DFT results

Task: estimate the r²SCAN result for a vacancy on the nitrogen sublattice in beta-Si$_3$N$_4$ (net charge -1, at the N lattice position having 3 Si atoms 1.73 to 1.74 Å away) (remark: such values missed their lab check).
Answer: initial-state ΔBE(N 1s) vs. defect-free crystal (single atom at r = 2.6 Å from defect center) -0.48 eV, initial-state N 1s core-level binding energy shift relative to the pristine crystal, averaged over 2 atoms at 2.7 Å from the defect center (lower value of 2 inequivalent site types at that distance) -0.80 eV, initial-state N 1s core-level binding energy shift relative to the pristine crystal, averaged over 2 atoms at 2.7 Å from the defect center (higher value of 2 inequivalent site types at that distance) -0.40 eV, initial-state N 1s core-level shift (CLS) in binding energy vs. pristine bulk, mean over 2 atoms 2.8 Å from the defect centre -0.41 eV, initial-state N 1s core-level shift (CLS) in binding energy vs. pristine bulk, mean over 2 atoms 3.1 Å from the defect centre -1.02 eV and initial-state N 1s core-level shift (CLS) in binding energy vs. pristine bulk, mean over 2 atoms 3.2 Å from the defect centre -0.45 eV